| formula | case | method | remark | result |
|---|---|---|---|---|
| a Ge dangling bond (backed by three O) near the interface of GeO2 on Ge(001) | 3.7 Å into the amorphous GeO2 from interface 2, total charge 0, reaction: Ge-Cl + H2O → Ge-OH + HCl | HISS + transition-state theory with a kT/h prefactor | one path at one site in one model; not checked against measurements | order of magnitude, log10(k/s⁻¹), of the forward rate with zero-point vibrational energy correction at 125 °C 5.4; order of magnitude, log10(k/s⁻¹), of the forward rate with zero-point vibrational energy correction at 400 °C 8.7; base-10 logarithm of the reverse rate constant (s⁻¹) including zero-point energy at 125 °C -1.3; base-10 logarithm of the reverse rate constant (s⁻¹) including zero-point energy at 400 °C 4.7 |
| fluorinated m-HfO2(001) with 7.6 bridging F/nm² | C atom (in C5HF6O2; bonded to O and 2 C; one of 2 alike) of reacted hexafluoroacetylacetone (enol) (split into C5HF6O2 (on Hf) and H (on O)), adsorption density 0.95 nm⁻² | PBEsol ΔSCF on r²SCAN+rVV10 geometries | not checked against measurements; one of several forms of this termination; the surface is metastable, as it has a lower form; other products may be lower; less sure, as electrons probably drifted into a level that the hole pulls down | core-level C 1s binding-energy shift (relative to C bonded to O and 2 C in gaseous Hhfac, a mean over 2 such atoms) -1.14 eV |
| the gas-phase ligand exchange Pt(CH3)2(cod) + SiCl4 → Pt(CH3)(cod)Cl + SiCl3CH3 | cod: 1,5-cyclooctadiene | transition-state theory with Eckart tunneling on PW6B95-D3(BJ)//ωB97X-D3(BJ) | not checked against measurements; part of the path wasn't followed, so the barrier may be higher | log10 of the high-pressure-limit rate constant (cm³ molecule⁻¹ s⁻¹) at 100 °C -32.1; log10 of the high-pressure-limit rate constant (cm³ molecule⁻¹ s⁻¹) at 200 °C -28.6; log10 of the high-pressure-limit rate constant (cm³ molecule⁻¹ s⁻¹) at 300 °C -26.4; log10 of the high-pressure-limit rate constant (cm³ molecule⁻¹ s⁻¹) at 400 °C -24.8 |
| Al_Si defect near the interface of SiO2 with the polar faces of Al0.25Ga0.75N | 5.9 Å into the amorphous SiO2 from interface 1, the metal face, (0001), of Al0.25Ga0.75N against SiO2, at a site bonded to 4 O, Fermi level at the VBM of Al0.25Ga0.75N, against fcc Al and Si | HSE | one site in one model; a hybrid's energy for a metal is a doubtful reference; not checked against measurements | formation energy (q = +1) 2.63 eV; formation energy (q = 0) 2.74 eV; formation energy (q = -1) 3.38 eV |
| vacancy-compensated Y-doped Pca2₁ HfO2 (Y on 6.25% of cation sites, vacancies on 1.56% of O sites) with the dopants filling adjacent cation planes normal to b in turn | unstrained Hf30Y2O63 supercell | HSE | not checked against measurements | B_VRH 208 GPa; VRH shear modulus 108 GPa |
| reaction cyclo[C(CHCH2)CHCHCHCH]* → cyclo[C(CCH2)CHCHCHCH]* + H* on Ru/Si-terminated CsCl-type RuSi(110) precovered with 14.4 Si per nm² | slab area 0.97 × 10⁻¹⁴ cm² per cell | optB88-vdW//rev-vdW-DF2 | the same calculation in rev-vdW-DF2 missed its lab check on clean surfaces' barriers; the surface itself rearranges; the layer rearranges into a higher form than its reference, and a lower one may exist; the barrier may be too high, as the path starts above the reactants' lowest state | barrier height from the adsorbed reactant to the transition state 1.72 eV |
| amorphous In-Ga-O with In:Ga = 3:1 | O atom (bonded to 2 In and 1 Ga; to 3 In and 1 Ga without the defect; 2.55 Å from the defect) at interstitial H (charge -1; as H on metal; nearest metals In at 1.8 Å, In at 2.0 Å, Ga at 2.9 Å, In at 3.1 Å and In at 3.3 Å) | r²SCAN | not checked against measurements; a learned potential made the glass; usually not the lowest form at this charge; without the cell's charged background, about 0.2 eV higher per unit of positive charge; with the core hole its sign may differ | initial-state O 1s core-level shift (CLS) from the mean O binding energy in the defect-free film -0.58 eV; defect-induced initial-state shift in the O 1s binding energy of the same atom -0.49 eV |
| AlN(0001) with 75% OH and 25% H2O on the top-layer Al sites | N atom (bonded to 2 C and Hf) of intact adsorbed Hf(NMe2)4, adsorption density 1.00 nm⁻² | r²SCAN+rVV10 | the slab has an unscreened polarization field; the surface is metastable, as it has a lower form; at best metastable, as a reacted form is lower | length of the shortest nitrogen–carbon bond 1.44 angstrom; N-C bond length (max) 1.45 angstrom; N-Hf bond distance 2.06 angstrom; height above the topmost non-hydrogen atom of the adsorbate-free surface 4.5 angstrom |